Formula & Symmetry & Theory & Result \\
\hline
Fr2Pu3O8(TeO3)2 & P-1 & r²SCAN+U & saturation magnetic polarisation Js 0.17 T \\
Ca2Ir2GaAl3 & Cm & r2SCAN & ε2 at 0.5 eV excluding the intraband (Drude) term 48; ε2 at 0.75 eV excluding the intraband (Drude) term 35; ε2 at 1 eV excluding the intraband (Drude) term 24; ε2 at 1.25 eV excluding the intraband (Drude) term 21; ε2 at 1.5 eV excluding the intraband (Drude) term 20; ε2 at 2 eV excluding the intraband (Drude) term 9.3 \\